First-principles data

Q: What does rev-vdW-DF2 give for Lu4 O12 Ti3 [R-3, No. 148] (under 8 GPa)?
A: The directionally averaged hole effective mass (harmonic mean) is 0.916 m_0.